Calculated properties

r²SCAN on HSE06 geometries gives Sb on Si's site in α-quartz SiO2 in P3221 (charge 0, spin 1/2, about C1 symmetry, nucleus: O with 1 Si at 1.63 Å and 1 Sb at 1.99 Å, 1.99 Å from the atom with the most spin) (remark: in a test radical the isotropic part was over 25% off the all-electron value) an isotropic ¹⁷O hyperfine coupling a of -101 MHz and an axial ¹⁷O hyperfine coupling b (A∥ = a + 2b) of -42.6 MHz.